crystal	system	theory	remark	¹⁷O quadrupole coupling constant (C_Q) [MHz]
amorphous InGaZnO4 of low density (5.24 g/cm³)	O atom (bonded to 1 In, 1 Ga and 1 Zn at 1.82 to 2.11 Å) (the lower in coupling of 2 such), defect-free, quenched sample 1	HSE06 on r²SCAN geometries	such values missed their lab check; a learned potential made the glass	4.86